First-principles data

- Hf3TaTi4 (P4/mmm, #123), same cell size and shape as Hf3TaMn4: GGA-PBEsol average nearest-neighbor distance 2.662 Å, mean radius of the first coordination shell around the titanium site 2.789 Å
- HfAg4Zn (F-43m, #216): PET-OMat-S (machine-learned potential) average volume per atom 18.7 Å^3/atom
- C7H5IO2 (P21, #4), external pressure of 1.5 GPa: rMGGAC directional harmonic mean hole mass ⟨1/m_h*⟩⁻¹ 1.519 m₀
- CdAu4As2 (R-3m, #166): HSE DOS near E_F (about ±0.2 eV) 0.172 states/eV per atom